Computed values

H₂ adsorbed on Ir(111)-(2×2)-O with 0.25 ML O in fcc hollows, coverage 0.98 per nm², reacted: split into 2 × H (on Ir), 1 H-H bond opened by RPBE -> shortest bond length between an H atom of the adsorbate and an Ir atom of the surface 1.59 Å